DFT results

| Crystal | Space group | Theory | Result |
|---|---|---|---|
| RbKEu2Bi2 | P4mm | HSE06 hybrid DFT | calculated minimum direct band gap 1.24 eV |
| Sr2InSn | P4/mmm | r2SCAN meta-GGA | volume 33.2 Å³ per atom |